Calculated properties

We ran DD-PBE0 on HSE06 geometries on Cd on Ga's site next to S on N's site in wurtzite GaN (P63mc) (charge +1, spin 1/2, about C1 symmetry, nucleus: S with 3 Ga at 2.22 to 2.24 Å and 1 Cd at 2.40 Å, part of the defect, 3.48 Å from the atom with the most spin) and found that its quadrupole coupling constant (QCC) eQV_zz/h for sulfur-33 is 6.44 MHz and its local spin population from Voronoi analysis is 0.017 electrons.

When Al on Hf's site next to S on O's site in monoclinic HfO2 (P21/c) (charge 0, spin 1/2, on the O site with 3 Hf at a mean 2.08 Å, about C1 symmetry, nucleus: S with 1 Al at 2.25 Å, 1 O at 2.28 Å and 3 Hf at 2.56 to 3.02 Å, part of the defect and with the most spin) is calculated with r2SCAN on HSE06 geometries (remark: this charge is never the stable one), the quadrupole coupling constant (QCC) eQV_zz/h for sulfur-33 is -29.7 MHz and the local spin population from Voronoi analysis is 0.464 electrons.

When the (S_C + Mg_C) complex in diamond (C) (charge -1, spin 1/2, about Cs symmetry, nucleus: S with 3 C at 1.71 to 1.84 Å and 1 Mg at 2.12 Å, part of the defect and with the most spin) is calculated with DD-PBE0 on HSE06 geometries (remark: this charge is never the stable one; probably depends on the cell's size; the sign means little, as η is near 1), the quadrupole coupling constant (QCC) eQV_zz/h for sulfur-33 is -23.9 MHz.